Simulation summary

BaAlSiH (P3m1), -0.5% biaxial strain in the (0001) plane by HSE06@PBE => calculated Eg 1.17 eV
Cd4Be2S3Se3 (P3m1) by hybrid DFT (HSE06) => calculated direct band gap 2.021 eV